Simulation summary

At the PBE+U level, Ti2GeO6 in C2 (remark: doubtful: it includes the strain energy of another functional's geometry) shows an alloy formation enthalpy from the P3221 parent compounds GeO2 and TiO2 of -2.880 meV/atom.